First-principles data

Compound & Space group & Case & Theory & Remark & Result & experiment \\
\hline
AlLi$_3$N$_2$ & Ia$\bar{3}$, no. 206 & - & HSE06 & - & theoretical bandgap 4.2 eV & band gap 4.4 eV (cubic) \\
NbRhTh & P4/nmm, no. 129 & (0 0 1) slab & r2SCAN+rVV10 & - & surface energy 1.0 J/m² & - \\
MgZnO2 & Pmmn & - & HSE06 & - & theoretical bandgap 4.3 eV & Mg0.5Zn0.5O (alloy): band gap 4.5 eV (film) \\
AsIrSe & P2$_1$3, no. 198 & - & HSE06 & - & theoretical smallest direct gap 2.55 eV & - \\
CdO$_4$S & Cmcm, no. 63 & - & r2SCAN & - & theoretical smallest direct gap 4.41 eV & - \\
Ca$_2$H$_{13}$Y$_3$ & C2/m, no. 12 & - & r2SCAN & - & net magnetic moment μ 0.0 Bohr magnetons per atom & - \\
Ba$_2$In$_3$LuO$_8$ & Pmc2$_1$, no. 26 & - & HSE06 & - & theoretical bandgap 3.7 eV & - \\
BiNaNi$_2$O$_6$ & P312, no. 149 & neutral vacancy on the oxygen sublattice & r2SCAN & - & total magnetic moment change ΔM upon vacancy formation 0.00 μ_B & - \\
AgAlSeS & P3m1 & - & r2SCAN+rVV10 & - & ΔE$_f$ -0.7 eV per atom & - \\
cubic (3C) BP film 6 microns thick with a dopant density of 1 x 10^16 cm^-3 & - & - & Quantum ESPRESSO (PBE) & an upper limit & log₁₀ J$_{tun}$ at breakdown -20 A/cm² & - \\
AcSi2P2N7 & Pmn21 & - & r2SCAN & - & ΔE$_f$ -1.2 eV per atom & - \\
Al$_2$Ba$_4$Hf$_2$O$_{11}$ & P6$_3$/mmc, no. 194 & - & r2SCAN & - & net magnetic moment μ 0.0 Bohr magnetons per atom & - \\